Crystal; Case; Functional; Remark; log10 of the fractional coverage of physisorbed or chemisorbed intact molecules in equilibrium with the gas at 250 °C, not counting reactions
methylated a-SiO2 slab modeling SiOCH, bearing 2.8 Si-CH3 groups and 1.4 OH groups per nm²; "tricarbonyl(1,3-cyclohexadiene)ruthenium adsorbed on a full inhibitor layer of bis(dimethylamino)dimethylsilane (bound by SiMe2(NMe2)2 + H* → SiC4H12N* + C2H7N; 0.7 per nm²), 1.45 nm² cell, gas at 10 Pa"; transition-state theory on rev-vdW-DF2//r²SCAN+rVV10; "not checked against measurements; one patch of a glass that a learned potential made; the slab may have a lower form; with estimated vibrations"; -9.7